Simulation summary

HSE12s+SOC run on Al5 Rh1 Ru4, thin (110)-oriented layer, about 9 Å thick ({310} on the underlying cubic axes), with Ga for the outermost Al finished: calculated energy gap = 0.00 eV
sX-LDA run on Ag1 In1 Se1 Te1(010) surface (Cc, No. 9), 4.4 Å film finished: calculated minimum vertical band gap = 2.265 eV